When Sr4LiAg3Te4F4 (I-42m) is calculated with GAM, the reciprocal of the direction-averaged inverse hole effective mass is 0.512 m_0. When Sn2MnTe4 (C2/m, no. 12) is calculated with HSEsol, the calculated band gap is 0.0 eV. When the (100) surface of Ca3Zn (Pnma) (3.9 Å film) is calculated with hybrid DFT (HSE06), the calculated band gap is 0.0 eV. We ran PBEsol+D3(BJ) on TeSe(010) surface (P2_12_12_1, no. 19) (d_slab = 6.6 Å) and found that its electron affinity is 4.0 eV. We ran DFT-PBEsol on a neutral Pt-on-Ir antisite in BaPtIrGe2 (I-4m2) (25-atom cell) and found that its average outward movement of the atoms coordinating the defect site is 0.057 Å and its greatest distance moved by any host atom is 0.059 Å. When Ta8Cd2C4AsP (Imm2, no. 44) is calculated with PET-MAD-S 1.6 (machine-learned potential), the ΔH_f is -0.6 eV per atom. We ran GFN1-xTB (tight binding) on NbMoS2Se2 (Pmm2, no. 25) and found that its mean density of states in a window of roughly ±0.4 eV centred on E_F is 0.814 states/eV per atom. When Pt3Au(110) surface (Pmmm, no. 47) (d_slab = 11.4 Å) is calculated with DFT-PBEsol, the work function φ is 5.7 eV.